First-principles data

crystal  symmetry  method  result
LaOH  R3̄m  GAM  arithmetic mean of the Voigt and Reuss shear moduli 41.48 GPa; VRH-averaged elastic modulus E 106.0 GPa; single-crystal elastic constant C11 149.5 GPa; single-crystal elastic constant C12 59.37 GPa; single-crystal elastic constant C13 45.52 GPa
NaHf₂N₃  P3̄m1  HSE06  calculated minimum direct band gap 3.820 eV